Sr2Al2Si2P5N (P1) / r2SCAN (remark: doubtful: the cell and its end members may not have kept one structure) / mixing energy relative to SrAlSiN3 and SrAlSiP3 in the P21 structure 37.05 meV per atom
Sr2Al2Si2P3N3 (P1) / BLYP (remark: doubtful: it includes the strain energy of another functional's geometry) / mixing energy relative to SrAlSiN3 and SrAlSiP3 in the P21 structure 99.72 meV per atom